When SnGe [P6_3mc] is calculated with r²SCAN (remark: doubtful), the density of states within about 0.2 eV of the Fermi level is 0.016 states/eV per atom.

When the (100) surface of CoPtGeSi [P21] (14.3 Å film) is calculated with DFT-LDA (remark: doubtful: the k-mesh, or the interpolation on it, may be too coarse), the density of states within about 0.2 eV of the Fermi level is 0.544 states/eV per atom.

We ran r²SCAN on the (010) surface of Ta3CN2 [Cm] (7.4 Å film) and found that its density of states within about 0.2 eV of the Fermi level is 0.463 states/eV per atom.

When a (0001) film of Ag2In3 (about 12 Å thick, with Al for the outermost In) is calculated with DFT-LDA (remark: doubtful), the density of states within about 0.2 eV of the Fermi level is 0.435 states/eV per atom.